Calculated properties

| formula | symmetry | case | functional | remark | mean electron effective mass [electron masses] |
|---|---|---|---|---|---|
| Pb3CdS4 | Pmmm, orthorhombic | - | revPBE | doubtful: the gap is so narrow that the bands may be inverted | 0.30 |
| AlSc3O6 | R3, rhombohedral | - | PBE | - | 2.42 |
| LaN3O6 | R3m, rhombohedral | biaxial ε_∥ = -3.6%, (0001) plane | PBEsol | doubtful | 6.50 |
| alpha-quartz GeO2 | - | - | PBEsol | - | 0.40 |
| GaAl3Sb4 | P-4m2, tetragonal | - | LDA | - | 0.14 |
| K4InTaCl12 | R-3m, rhombohedral | biaxial ε_∥ = +3%, (0001) plane | PBEsol | doubtful | 2.10 |
| HfWO5 | I4mm, tetragonal | - | PBEsol | - | 0.44 |
| ScNbO4 | P-4m2, tetragonal | - | PBEsol | doubtful | 0.60 |
| Sc3InN4 | Cmmm, orthorhombic | biaxial ε_∥ = +2.4%, (001) plane | LDA | - | 0.25 |
| matlockite-type SrFCl | P4/nmm | - | r2SCAN | - | 0.55 |
| Cd4TeS3 | P-43m, cubic | uniaxially strained by +2.4% along [111] | LDA | - | 0.06 |
| Na2HCl | P4/mbm, tetragonal | - | PBEsol | - | 0.45 |
| ScGaN2 | P3m1 | +3% biaxial strain in the (11-20) plane | LDA | - | 0.20 |
| La2LuAlO6 | C2/m | - | PBE+D3 | - | 0.84 |
| TiSi7C8 | P3m1, trigonal | biaxial ε_∥ = -1.5%, (0001) plane | LDA | - | 1.35 |
| CdZn3O4 | Cm, monoclinic | under 12 GPa pressure | PBE | - | 0.09 |